| compound | symmetry | theory | remark | energy of mixing ΔE_mix (reference states: ScS and YS, both in space group Fm3̄m) [meV/atom] |
|---|---|---|---|---|
| yttrium scandium sulfide YScS₂ | P4/mmm | RPA@r²SCAN | - | 38.11 |
| yttrium scandium sulfide Y₃ScS₄ | Pm3̄m | HSE06 | doubtful: it includes the strain energy of another functional's geometry | 26.71 |